gas-phase reaction Zr(N(CH3)2)4 → ZrH(N(CH3)2)3 + CH3NCH2 by RPBE//PBE0-D3(BJ) (remark: the same calculation in ωB97M-V missed its lab check on main-group barriers) -> enthalpy barrier at 298 K for one step 177.8 kJ mol⁻¹
P-decorated (21-31) twin boundary in hcp Ru, one Ru atom replaced by solute per 0.93 nm² of GB, 1.3 Å from the boundary plane by DFT-r2SCAN (remark: this method missed its lab check) -> segregation energy from substitutional solution in bulk ruthenium (negative when the solute is bound) -1.84 eV
gaseous MoO(NMe2), name: (dimethylamido)oxomolybdenum by B2GP-PLYP-D3(BJ)//ωB97X-D3(BJ) (remark: not checked against measurements) -> first vertical ionization energy 7.14 eV, ionization energy (adiabatic) 7.06 eV
zinc blende Al0.67Sc0.33N with Si on 18.8% of the cation sites and compensating vacancies on 6.25% of the cation sites, stress-free, one quasi-random Al20Sc16Si9N48 cell by DFT-r2SCAN (remark: not checked against measurements) -> lattice constant a 4.499 Å
wurtzite Al0.75Sc0.25N co-doped with Mg (2.08% of cation sites) and Zr (2.08% of cation sites), zero external stress, random alloy modelled by one Al34Sc12ZrMgN48 SQS by DFT (LDA) (remark: not checked against measurements) -> lattice constant a 3.218 Å, c lattice parameter 4.950 Å
Ge–H bond cleavage in GeF3-H by HF2⁻ in aqueous solution, 3 additional explicit H₂O, etchant at 1 mol L⁻¹, associative reaction path by ωB97M-V/C-PCM//B3LYP-D4 (remark: this method missed its lab check; ωB97M-V's barriers for Ge and SiGe are far above those from measured etch rates) -> maximum Gibbs energy rise from the reactants or any minimum to a later transition state at 25 °C 51.9 kJ mol⁻¹, log₁₀(k_TST/s⁻¹) per bond (25 °C, [etchant] = 1 M) 3.7
gas-phase dissociation tBuBr⁻ (in loosely held pieces) → tBu⁻ + Br, parent molecule: tert-butyl bromide by ωB97M-V//ωB97X-D3(BJ) (remark: not checked against measurements) -> E_diss at 0 K 3.65 eV
dissociative ionization of gaseous SF by electron impact to give S + F⁺ + 2 e⁻ by B2GP-PLYP-D3(BJ)//ωB97X-D3(BJ) (remark: not checked against measurements) -> reaction threshold energy from thermochemistry at 0 K 20.90 eV
unsupported 6-cation-layer (001) slab cleaved from ferroelectric o-Hf0.5Zr0.5O2 (Pca21), polar axis c, Hf and Zr in alternate planes, at +1.5% biaxial strain, bare, faces named by its polarization as cut by one-shot HSE06 on r2SCAN+rVV10 orbitals and geometries (remark: not checked against measurements) -> energy of the equally strained parent crystal relative to the unstrained bulk monoclinic (P21/c) phase 88.9 meV per cation
ZrO2(-111) (monoclinic, hydroxylated, terminal OH 2.3/nm², bridging OH 2.3/nm², H2O 2.3/nm²), band of the O-H stretch of hydrogen-bonded OH2 bonded to Zr (3 modes per cell), cell area 1.3 nm² by r2SCAN+rVV10 (remark: not checked against measurements) -> out-of-plane IR intensity per cell 17 km/mol
InGaZnO4 (R3m) with S on 6.25% of the O sites (3.1×10²¹ cm⁻³), crystal with Ga and Zn in separate layers, periodic array of neutral dopants, site beside 1 Ga and 3 Zn, at the undoped r2SCAN lattice, site symmetry 3m, no spin-orbit coupling by HSE06 on r2SCAN geometries (remark: not checked against measurements) -> computed host Eg without dopants 2.996 eV
SiH3(NMe2) adsorbed on Si0.5Ge0.5(100)-(2×1), with one Cl on each dimer atom, coverage 0.82 × 10¹⁴ cm⁻², molecular state by RPBE-D3//r2SCAN+rVV10 (remark: not checked against measurements; one random arrangement of the alloy) -> adsorption energy, defined as E(adsorbate/surface) − E(surface) − E(free adsorbate) -0.31 eV